[LAK] interstitial N in a stack of amorphous ZrO2 between TiN(001) electrodes with 5.2 extra O per nm², 0.9 Å from the outermost electrode layer at interface 1, areal density 8.6×10¹³ cm⁻² (remark: one site in one model): number of electrons the electrode gains from the defect, from Bader analysis = -0.97, Bader partial charge of N = -1.04 e
[LAK] interstitial hydrogen in an m-HfO2(010) stack contacted on both sides by TiN(001) electrodes, with an O excess of 3.7 nm⁻², sheet concentration of 9.4×10¹³ cm⁻² in monoclinic-phase HfO2, located 5.6 Å from the electrode's outer atomic plane at interface 1 (remark: one site in one model): number of electrons the electrode gains from the defect, from Bader analysis = 0.59, Bader partial charge of H = 0.62 e